First-principles data

Q: What does RPBE give for tetragonal Li₄SrSe₂I₂ [P4/mmm, no. 123] (under uniaxial strain of +2% in the [110] direction)?
A: The atomic volume is 31 Å³ per atom.

Task: estimate the PBE+D3(BJ) result for trigonal NbMoS₃Se [P3m1, no. 156].
Answer: DOS within ~0.2 eV of EF 0.454 states/eV per atom